| formula | space group | system | theory | remark | DOS within ~0.2 eV of E_F [states/eV per atom] |
|---|---|---|---|---|---|
| MoCuAl | P4/nmm | - | hybrid DFT (HSE06) | - | 0.309 |
| Ta₆O | C2/m | under 15 GPa pressure | BEEF-vdW | - | 0.508 |
| TaNb₂Mo₃ | P4/mmm | lattice parameters set to TaW₂Mo₃ values | WC | - | 0.566 |
| Ti6AgAl | P-6m2 | - | DFT (LDA) | doubtful: the average over energy may be far from the value at the Fermi level itself, and can even change the other way | 1.482 |